Calculated properties

formula  system  method  remark  result
F-terminated α-quartz SiO2(0001) (9.7 F/nm²)  etch step (*O)2SiF2 + HF(g) → (*O)SiF3 + *OH (HF breaking the Si-O back bond), 1.44 nm² supercell  r2SCAN+rVV10  -  equilibrium length of the product's new Si-F bond 1.56 Å; equilibrium length of the product's new O-H bond 0.96 Å
Si3N4 (amorphous, surface NH2: 4.3 nm⁻², surface NH: 4.3 nm⁻²)  etch step (*N)3SiF + HF(g) + HF(g) → (*N)2SiF2 + *NH + HF(g) (HF breaking the Si-N back bond, with a second HF as the proton's relay), at the silicon atom that originally has one 1.61 Å Si-F bond and 1.74, 1.74 and 1.75 Å Si-N bonds, losing the 1.74 Å bond, 1.16 nm² per cell  r2SCAN+rVV10  its edge-sharing tetrahedra may be unusually reactive; one patch of a glass that a learned potential made; one site of one small amorphous model; the surface is metastable, as it has a lower form  equilibrium length of the product's new Si-F bond 1.59 Å; equilibrium length of the product's new N-H bond 1.02 Å
Si(100)-(2×1) surface with every surface dimer terminated by one H per atom  etch step (*Si)2(*SiH)Si(OH) + HF(g) → (*Si)2SiF(OH) + *SiH2 (HF breaking the Si-Si dimer bond), surface unit cell of 1.18 nm²  r2SCAN+rVV10  -  d_Si-F (new bond, product) 1.61 Å; d_Si-H (new bond, product) 1.48 Å
Si0.5Ge0.5(100) 2×1 with a single F bonded to each dimer atom  etch step (*Ge)(*Si)SiF2 + F(g) → (*Si)SiF3 + *Ge• (F• breaking the Si-Ge back bond, from the Si side; once the site has reacted with 1 F2), one Si at the site starts with bonds of 1.59 and 1.59 Å to F, 2.34 Å to another Si and 2.38 Å to Ge, simulation cell of 1.22 nm²  r2SCAN+rVV10  its electronic state is in doubt; one random arrangement of the alloy  d_Si-F (new bond, product) 1.59 Å